Calculated properties

r2SCAN+rVV10 run on OH-terminated amorphous SiO2 (4.1 OH nm⁻²), full inhibitor layer of isopropanol (bound by iPrOH → C3H7O* + H*, opening a bond of the surface), 1.45 nm² supercell, coverage of 1.4 molecules/nm² (remark: one more molecule would fit; one patch of a glass that a learned potential made; sensitive to the site; the layer with a gap isn't in its best packing; the slab has a lower form; this layer may not form) finished: widest opening diameter with the most weakly bound molecule removed = 10.6 angstrom
r2SCAN+rVV10 run on solid HfF4 (C2/c), etch reaction HfF4(s) + 3 C2H6(g) → HfF(C2H5)3(g) + 3 HF(g) finished: overall energy of reaction per atom etched = 10.20 eV
PBEsol ΔSCF on r2SCAN geometries run on HfZrO4 (Pc), Mg on Hf's site next to N on O's site, polar orthorhombic phase, Hf and Zr in alternate (001) planes, charge -1, on the O site with 2 Hf at 2.04 to 2.14 Å and 1 Zr at 2.17 Å, atom: N with 1 O at 1.52 Å, 1 Hf at 2.11 Å, 2 Zr at 2.19 to 2.69 Å and 1 Mg at 2.27 Å, part of the defect (remark: such values missed their lab check) finished: N 1s core-level shift with respect to N_O in the -1 charge state = 1.88 eV
G₀W₀@r2SCAN + r2SCAN+rVV10 relaxation energies run on 2H-MoTe2, yttrium-for-molybdenum substitution (remark: a charge may not be stable; less sure for a partly filled d or f shell; not converged with the cell's size; not checked against measurements) finished: ε(-3/-2) − E_v = 0.99 eV
transition-state theory on optB88-vdW//r2SCAN+rVV10 run on OH-terminated amorphous HfO2 (6.7 OH nm⁻²), reaction O-[C8H11O2Si]* + Hf(NMe2)4 → O-Hf(NMe2)3* + [C8H11O2Si]NMe2* (Hf(NMe2)4 = tetrakis(dimethylamido)hafnium) at a full inhibitor layer of trimethoxy(phenyl)silane (bound by SiPh(OMe)3 + H* → SiC8H11O2* + CH4O; 2.5 per nm²), less one molecule per cell,, surface cell area 1.19 nm², p = 10 Pa (remark: not checked against measurements; an unconfirmed saddle; one patch of a glass that a learned potential made; the product can fall back, so it assumes a further step that takes 1 s; the reference layer relaxed to a lower form; with estimated vibrations) finished: log10 of the net rate per site in s⁻¹ at 150 °C, for this reaction in the absence of competing ones = -22.2, log10 of the net rate per site in s⁻¹ at 250 °C, for this reaction in the absence of competing ones = -21.9, log10 of the net rate per site in s⁻¹ at 350 °C, for this reaction in the absence of competing ones = -21.7
r²SCAN run on In-Ga-Zn oxide (amorphous, 1:3:6 metal atomic ratio), interstitial H (charge -1) (remark: not checked against measurements; a learned potential made the glass; without the cell's charged background, about 0.2 eV higher per unit of positive charge; with the core hole its sign may differ; some sites include a lasting rearrangement of the glass; most sites probably have a lower form) finished: initial-state O 1s binding energy shift (averaged over O atoms within 4 Å of the defect, relative to the same atoms in the defect-free structure, mean of 16 sites) = -0.13 eV, initial-state O 1s binding energy shift (averaged over O atoms within 4 Å of the defect, relative to the same atoms in the defect-free structure, minimum of 16 sites) = -0.28 eV, maximum over 16 defect sites of the mean initial-state O 1s core-level binding-energy shift of O atoms within 4 Å of the defect, relative to the same atoms without the defect = 0.13 eV
PBEsol on r2SCAN geometries run on Ir (Fm-3m), Si on Ir's site (remark: not checked against measurements) finished: dissolution energy of Si, referenced to bulk Si = -0.63 eV
r2SCAN+rVV10 run on GaEt3 adsorbed on Mo(110), with half a layer of O in threefold hollows (2×1), molecularly adsorbed at 0.89 per nm² (remark: at best metastable, as a reacted form is lower in r2SCAN+rVV10) finished: shortest Ga-O bond length between adsorbate and surface = 2.16 angstrom, largest change in Ga–C bond distance upon adsorption = 0.035 angstrom, largest change in C–H bond distance upon adsorption = 0.022 angstrom
ωB97M-V//ωB97X-D3(BJ) run on gaseous Ge(NH2)4, name: tetraaminogermane finished: energy change on structural relaxation of the cation after vertical ionization = -0.65 eV
PBEsol on r2SCAN geometries run on GaN (F-43m, cubic), As_Ga at the (111) intrinsic stacking fault, net charge 0 e (remark: not checked against measurements; a lower structure may be missing) finished: E_seg at the site nearest the fault plane, negative for binding = -0.075 eV, minimum segregation energy among sites near the fault, negative if attractive = -0.049 eV
optB88-vdW//rev-vdW-DF2 run on RuOF2 adsorbate on Ru(0001) (remark: the same calculation in rev-vdW-DF2 missed its lab check on binding energies; some starts fell apart, so it may be short-lived) finished: harmonic free energy of adsorption at 10 Pa and 200 °C = -2.81 eV, harmonic free energy of adsorption at 10 Pa and 300 °C = -2.53 eV, harmonic free energy of adsorption at 10 Pa and 400 °C = -2.26 eV
PBEsol (partly with r2SCAN force constants) + T-matrix and Boltzmann transport run on InP, sodium-for-indium substitution, 1×10²⁰ cm⁻³ of defects in the -2 charge state, neglecting phonon-carrier scattering (remark: the same calculation in r2SCAN missed its lab check on dopants that give free carriers; the defect's scattering is probably a little low) finished: lattice contribution to the thermal conductivity at 200 K = 20.8 W/(m·K), lattice contribution to the thermal conductivity at 400 K = 12.2 W/(m·K), lattice contribution to the thermal conductivity at 600 K = 8.64 W/(m·K)
r2SCAN+rVV10 run on Cu(111) (clean surface), reaction CF3C2H4SH → C3H4F3S* + H* (by S-H scission), surface cell area 0.88 nm² (remark: this method missed its lab check on barriers) finished: reaction barrier from the adsorbed state = 0.39 eV, transition-state energy relative to the separated reactants = -0.59 eV
DD-r2SCAN run on diamond cubic Si (Fd-3m), Ga on Si's site next to Pt on Si's site, net spin 0 μB at charge +1 and 1 μB at charge 0 (remark: such barriers missed their lab check, and real ones can be far lower) finished: activation barrier for capture of an electron at charge +1, Marcus model = 0.69 eV, ΔE_b for h⁺ capture (Marcus), initial charge state 0 = 0.16 eV
CCSD(T)//ωB97X-D3(BJ) run on gaseous ReO2H, name: hydridodioxorhenium (remark: not checked against measurements) finished: negative-ion vertical detachment energy = 2.53 eV
ωB97M(2)//PBE0-D3(BJ) run on the gas-phase reaction Te(iPr)2 → Te(iPr) + iPr finished: bond dissociation enthalpy (BDE) at 298 K = 216.0 kJ/mol